formula; space group; case; functional; atomic volume [A^3/atom]
BaCa2Zn2CdIn; R-3m; periodic 2/2 multilayer; r²SCAN; 30.0
BaSrCd2Bi2H2; P4mm; periodic 1/1 multilayer; r²SCAN; 25.4
AgCu; R-3m; -; EAM (force field); 14.9
MgHgCd2Se4; P2221; 2 + 2 superlattice; BLYP; 30.3